First-principles data

[DD-PBE0 on HSE06 geometries] GaN, cadmium atom occupying a gallium lattice site complexed with a tin atom occupying a gallium lattice site, charge +1, spin 1/2, about Cs symmetry, nucleus: Ga with 4 N at 1.93 to 1.95 Å, 1.95 Å from the atom with the most spin: CQ(⁶⁹Ga) = 13.6 MHz, atomic spin population (Voronoi partitioning) = -0.005 electrons